| compound | theory | remark | result |
|---|---|---|---|
| melt-quenched amorphous yttrium-oxygen (40 at.% Y and 60 at.% O) | r²SCAN+rVV10 | a learned potential made the glass | ρ 5.09 g/cm³ |
| amorphous Zr54La38Ba8 oxide | r²SCAN+rVV10 | a learned potential made the glass | mean Z*_Ba 2.82 e; mean Z*_La 4.19 e; mean Z*_O -2.58 e; mean Z*_Zr 4.93 e |